With r2SCAN+SOC, we obtain for Ru substituting for Ir (6-fold site) in Ir3Ni5Si8 in Cm (1 in 6) (remark: doubtful: it includes the strain energy of another functional's geometry) an energy of substitution of 0.30 eV.

With DFT-HSE06, we obtain for the O_N defect (next to 1 Nb, 3 Ta and 2 V) in orthorhombic VNbTa₂N₄ in No. 25 (1 in 16) an energy of substitution of -0.87 eV.

Calculations on Ba substituting for Ca (next to 4 As and 6 Pt) in CaPtAs in Pmc21 (1 in 8) with WC (remark: doubtful: it includes the strain energy of another functional's geometry) yield an energy of substitution of 0.45 eV.

Calculations on the N_S defect (site 1 of 2) in rhombohedral In₃Se₂S₂ in No. 160 (1 in 8) with DFT (LDA) yield an energy of substitution of 1.15 eV.